Computed values

Task: estimate the HISS result for interstitial H near the SiO2/Si0.75Ge0.25(110) interface, with Si0.75Ge0.25 strained to match Si (0.6 Å into the Si0.75Ge0.25 from interface 2, bonded to 1 O at charge +1, bonded to 1 Si at charge -1) (remark: one site in one model; a metastable level in HSE06; the same calculation in HSE06 missed its lab check).
Answer: trap energy ET − EV for the 0/-1 transition, with respect to the Si0.75Ge0.25 valence band 0.59 eV

Task: estimate the TASK result for interstitial H near the interface of fully strained Si0.75Ge0.25 on Si(001) (4.1 Å into the Si0.75Ge0.25 from interface 1, bonded to 1 Ge + 1 Si at charge +1, bonded to 1 Si at charge -1) (remark: one site in one model; the same calculation in HSE06 missed its lab check).
Answer: trap energy ET − EV for the +1/-1 transition, with respect to the Si0.75Ge0.25 valence band 0.33 eV

Task: estimate the r2SCAN result for an extra hydrogen atom in an interstitial position near the boundary between HfO2/SiO2 and the (001) face of Si0.75Ge0.25 strained to match silicon (0.5 Å into the Si0.75Ge0.25 from interface 4, the lower (001) face of Si0.75Ge0.25 against SiO2, bonded to 1 Si at charge +1, bonded to 1 Si at charge -1) (remark: one site in one model; the same calculation in HSE06 missed its lab check).
Answer: trap energy ET − EV for the +1/-1 transition, with respect to the Si0.75Ge0.25 valence band 0.20 eV